We ran r2SCAN meta-GGA on hexagonal aluminium phosphate (AlPO4) (space group P-6m2) and found that its enthalpy of formation is -2.13 eV/atom. In experiments on AlPO4 (berlinite, P3121), the formation enthalpy is -1692 kJ/mol, or -2.9227 eV/atom (298 K).

We ran r2SCAN meta-GGA on monoclinic Nb3N4 (space group C2/m) and found that its enthalpy of formation is -1.20 eV/atom.

When trigonal NiAuSn2Bi4 (space group P3) is calculated with r²SCAN+rVV10, the enthalpy of formation is -0.04 eV/atom.

When CdFe2OTe3 (space group Pmc21) is calculated with r2SCAN meta-GGA, the enthalpy of formation is -0.42 eV/atom.

When RbTlO2 (space group Fdd2) is calculated with r2SCAN meta-GGA, the enthalpy of formation is -1.10 eV/atom.

We ran r2SCAN meta-GGA on Ba3Sb2P4 (space group P-1) and found that its enthalpy of formation is -0.94 eV/atom.

When trigonal CoTi2Te5 (space group P-31m) is calculated with r²SCAN+rVV10, the enthalpy of formation is -0.62 eV/atom.

We ran r2SCAN meta-GGA on orthorhombic NaCuHfS3 (space group Cmcm) and found that its enthalpy of formation is -1.40 eV/atom.

When monoclinic Ca4HfAs4 (space group C2/c) is calculated with r2SCAN meta-GGA, the enthalpy of formation is -1.35 eV/atom.

When strontium dicarbide-I is calculated with r2SCAN meta-GGA, the enthalpy of formation is -0.14 eV/atom. Measurements on SrC2 (I4/mmm) find a formation enthalpy of -84.5 kJ/mol (tetragonal, 298 K).

When Ga3TiO6 (space group P-1) is calculated with r²SCAN+U, the enthalpy of formation is -2.42 eV/atom.

We ran r²SCAN+rVV10 on monoclinic AgGeSiTe4 (space group C2/c) and found that its enthalpy of formation is -0.06 eV/atom.

We ran r²SCAN+rVV10 on TiIr2O7 (space group P21/c) and found that its enthalpy of formation is -1.53 eV/atom.

When TiCu3Si3 (space group Amm2) is calculated with r2SCAN meta-GGA, the enthalpy of formation is -0.25 eV/atom.

When orthorhombic NiGaO3 (space group Pnma) is calculated with r²SCAN+U, the enthalpy of formation is -1.56 eV/atom.

When orthorhombic MoMn3As3 (space group Cmcm) is calculated with r²SCAN+rVV10, the enthalpy of formation is -0.33 eV/atom.

When trigonal TbSn3Bi5 (space group P3m1) is calculated with r²SCAN+rVV10, the enthalpy of formation is -0.18 eV/atom.

When orthorhombic Hf5Nb3 (space group Immm) is calculated with DFT (PBEsol), the enthalpy of formation is 0.05 eV/atom.

When ZnTiSb2O6 (space group R3) is calculated with r²SCAN+rVV10, the enthalpy of formation is -2.00 eV/atom.

We ran HSE06 hybrid DFT on orthorhombic La2Re3O9 (space group Imma) and found that its enthalpy of formation is -2.18 eV/atom.

We ran r2SCAN meta-GGA on orthorhombic Ni2Pd3Au (space group Amm2) and found that its enthalpy of formation is -0.01 eV/atom.

When hexagonal Nb3N (space group P-6m2) is calculated with r2SCAN meta-GGA, the enthalpy of formation is -0.44 eV/atom.

We ran r2SCAN meta-GGA on trigonal ZnTaN2 (space group P3m1) and found that its enthalpy of formation is -0.79 eV/atom.

We ran r²SCAN+rVV10 on AgCu2PO4 (space group P4/n) and found that its enthalpy of formation is -1.29 eV/atom.